Formula	System	Functional	Conductivity effective mass along a at 300 K [m_e]	Conductivity effective mass along the c axis at 300 K [m_e]
B4 ZnO	valence-band holes	PBEsol on HSE06 bands + SOC	1.7	2.7
wurtzite BP	mobile electrons	PBEsol on HSE06 bands	0.41	0.24